formula; system; functional; remark; quadrupole coupling C_Q of ¹⁷O [MHz]; field-gradient asymmetry η
amorphous InGaZnO4 (cooled at 270 K/ps); "O atom (bonded to 1 In, 2 Ga and 1 Zn; to 1 In, 1 Ga and 1 Zn without the defect; 2.36 Å from the defect) at an O vacancy holding two H (charge +2; as one H on metal and a hydroxyl; the missing O was bonded to 2 In, 1 Ga and 1 Zn; nearest metals Ga at 1.7 Å, Zn at 2.2 Å, In at 2.3 Å, In at 2.3 Å and In at 3.7 Å)"; DFT (r2SCAN); "such values missed their lab check; a learned potential made the glass; the sign means little, as η is near 1"; 1.31; 0.99